Computed values

r2SCAN+rVV10 predicts that Ta3Te4 (#176) has a cell volume per atom of 25.7 A^3/atom.
HSE06 predicts that MgHg4Te5 (I-4) has a calculated min. direct gap of 0.58 eV and a calculated electronic band gap Eg with SOC included of 0.28 eV.
r2SCAN gives Ta5TiC6 (#12) a cell volume per atom of 11.0 A^3/atom.
r2SCAN predicts that a neutral Co vacancy defect in Co5Fe2 (#12) (μ_Co at the Co-rich limit) has a formation energy of 1.75 eV.
LDA gives ZrBi (Cmcm) a magnetization M of 0.00 μB per atom.
r2SCAN gives a (110)-oriented In5As3Se3 surface (#8) (remark: may be polar) a surface energy γ of 0.58 J m⁻².
r2SCANh gives arsenopyrite-type RuSbTe (P21/c) an E_f of -0.44 eV atom⁻¹.
r2SCAN+U+rVV10 gives the (20-1) surface of GaMoO4 (C2/m) an ionization potential (IP) of 6.23 eV.
RPBE predicts that a (10-10)-oriented CuTi5Sb3 surface (#193) has a RPBE adsorption energy of H of -0.94 eV.
r2SCAN gives a (010)-oriented ordered Ta0.5Nb0.5 surface (#65) a work function φ of 4.70 eV.
r2SCANh predicts that Ti4Zr12CdBa15O48 (#8) has a magnetization M of 0.00 μB per atom.
r2SCAN gives ZnFeGaO4 (Imma) a magnetization M of 0.00 μB per atom.
optB86b-vdW predicts that Au2HgSe2 (#12) has a ρ of 9.53 g/cm³ and a formation energy ΔEcp relative to the most competing phases of 37 meV/atom.
r2SCAN+rVV10 predicts that Sc4Bi3Te (Cmmm) has a γ (most stable face and termination) of 0.61 J m⁻² and a WF of the most easily formed facet in its most stable termination of 3.81 eV.
r2SCAN predicts that Ga6Fe6Sm (#71) (remark: 4f moments left out) has a magnetization M of 1.02 μB per atom.
r2SCAN gives GeSiTe3 (#162) a modulus of elasticity in shear of 11 GPa and a Young's modulus (Y) of 27 GPa.
r2SCAN+rVV10 predicts that Hg3Te2Se (#9) has a ρ of 7.92 g/cm³, a formation energy ΔEcp relative to the most competing phases of 13 meV/atom, an E_coh per atom of 1.84 eV atom⁻¹ and a density of states at the Fermi level of 0.01 per eV per atom.
r2SCAN predicts that a (201)-oriented Ti8CO4 surface (#115) has a surface energy γ of 1.90 J m⁻².
r2SCAN gives a (103)-oriented Ti3Fe7O15 surface (#9) (remark: may be polar) a surface energy γ of 1.13 J m⁻².
r2SCAN gives Gd4Ga2O9 (P21/c) a bulk modulus of 117 GPa.
r2SCANh predicts that monoclinic Cu2GeS3 has a cell volume per atom of 18.3 A^3/atom.
the study of a defect (r2SCAN, against HSE06's band edges, with one trapped carrier's self-interaction removed) predicts that Ir on Si's site in 8H-SiC (P63mc) has a defect formation energy E_f (EF at midgap, most favorable chemical potentials) of 4.44 eV.
r2SCAN+rVV10 gives a (001)-oriented stannite CdAg2GeSe4 surface a surface energy γ of 0.35 J m⁻².
r2SCAN+rVV10 gives ZnHg2TeSe2 (#36) an E_f of -0.36 eV atom⁻¹.
r2SCAN predicts that fresnoite (TiBa2Si2O8) has a magnetization M of 0.00 μB per atom.
r2SCAN predicts that LaNiTeO6 (C2) has an E_f of -1.94 eV atom⁻¹.
r2SCAN gives inverse Heusler CoMn2Si an E_f of -0.32 eV atom⁻¹.
r2SCAN predicts that VTi15O24 (#1) has a ρ of 4.65 g/cm³, a formation energy ΔEcp relative to the most competing phases of 2 meV/atom and an E_coh per atom of 6.72 eV atom⁻¹.
r2SCAN gives the (010) surface of Nb3V (Cmcm) a work function φ of 4.45 eV.
r2SCAN+rVV10 predicts that Zn2CdMgTe4 (#82) has a cell volume per atom of 30.9 A^3/atom.
the study of a defect (r2SCAN, along one configuration coordinate) predicts that an O atom occupying a F lattice site in AgLaCa2F8 (#139) has a FWHM of the defect emission band at 300 K of 0.77 eV and a Huang-Rhys factor of the defect of 33.9.
HSE06 predicts that GaNaP (#12) has a cell volume per atom of 21.1 A^3/atom.